DFT results

r²SCAN run on WOsBe (Pnma) finished: D_calc = 16.83 g/cm3, formation energy ΔEcp relative to the most competing phases = 248 meV per atom, cohesive energy = 6.62 eV/atom, density of states at the Fermi level = 0.64 per eV per atom
r2SCAN+rVV10 run on Rb2Pb2O3 (I213) finished: D_calc = 6.48 g/cm3, formation energy ΔEcp relative to the most competing phases = -57 meV per atom, cohesive energy = 3.77 eV/atom
r²SCAN run on A-site-ordered perovskite YCu3Fe4O12 finished: D_calc = 5.98 g/cm3, formation energy ΔEcp relative to the most competing phases = 11 meV per atom, cohesive energy = 5.01 eV/atom, density of states at the Fermi level = 0.17 per eV per atom
r²SCAN run on YFe4Si2 (Pnnm) finished: D_calc = 6.14 g/cm3, formation energy ΔEcp relative to the most competing phases = 31 meV per atom, cohesive energy = 4.98 eV/atom, density of states at the Fermi level = 0.42 per eV per atom
r2SCAN+rVV10 run on lithia (Fm-3m) finished: D_calc = 2.09 g/cm3, formation energy ΔEcp relative to the most competing phases = -735 meV per atom, cohesive energy = 4.04 eV/atom; vs expt.: density 2010 kg/m³ (298 K, theoretical density), cohesive energy 4.033 eV per atom
r²SCAN run on Mg4Te3Se (Pmn21) finished: D_calc = 3.65 g/cm3, formation energy ΔEcp relative to the most competing phases = 7 meV per atom, cohesive energy = 3.18 eV/atom
r2SCAN+D4 run on Hf2Bi (C2/m) finished: D_calc = 13.42 g/cm3, formation energy ΔEcp relative to the most competing phases = -28 meV per atom, density of states at the Fermi level = 0.39 per eV per atom
r2SCAN+D4 run on beta-tetraphosphorus pentasulfide finished: D_calc = 2.26 g/cm3, formation energy ΔEcp relative to the most competing phases = 19 meV per atom; vs expt.: density 2.26 g/cm³ (β, single crystal, X-ray density, X-ray diffraction)
r²SCAN run on YIn3S6 (R3) finished: D_calc = 4.49 g/cm3, formation energy ΔEcp relative to the most competing phases = 47 meV per atom, cohesive energy = 4.03 eV/atom; vs expt.: YIn3S6 (orthorhombic, Pbam): density 4.38 g/cm³ (directly measured density)
r²SCAN run on double perovskite lanthanum magnesium titanate, no spin finished: D_calc = 6.06 g/cm3, cohesive energy = 6.70 eV/atom
r²SCAN run on GaSbO4 (Cmmm) finished: D_calc = 6.56 g/cm3, formation energy ΔEcp relative to the most competing phases = -99 meV per atom, cohesive energy = 4.59 eV/atom; vs expt.: GaSbO4 (tetragonal, P42/mnm): density 6.54 g/cm³ (powder, experimental density)
r²SCAN run on BeGaPSe (R3m) finished: D_calc = 4.13 g/cm3, formation energy ΔEcp relative to the most competing phases = 48 meV per atom, cohesive energy = 3.82 eV/atom
r²SCAN run on ZrNiAl (P-62m) finished: D_calc = 6.18 g/cm3, formation energy ΔEcp relative to the most competing phases = -60 meV per atom, cohesive energy = 5.32 eV/atom, density of states at the Fermi level = 0.35 per eV per atom
r2SCAN+rVV10 run on Ag3TeS (P-1) finished: D_calc = 7.36 g/cm3, formation energy ΔEcp relative to the most competing phases = 57 meV per atom, cohesive energy = 3.05 eV/atom, density of states at the Fermi level = 0.33 per eV per atom
r2SCAN+rVV10 run on Cd2Ge2AsP3 (C2) finished: D_calc = 4.89 g/cm3, formation energy ΔEcp relative to the most competing phases = 3 meV per atom, cohesive energy = 3.21 eV/atom
r²SCAN run on α-quartz beryllium fluoride finished: D_calc = 2.40 g/cm3, formation energy ΔEcp relative to the most competing phases = -2038 meV per atom, cohesive energy = 5.36 eV/atom; vs expt.: BeF2 (amorphous, glass): density 1.99 g/cm³; BeF2 (cristobalite): cohesive energy 4.94 eV per atom